According to MS2, monoclinic ordered Hf<sub>0.5</sub>Zr<sub>0.5</sub>SnO<sub>4</sub> [Pm, no. 6] has a calculated electronic band gap of 3.2 eV.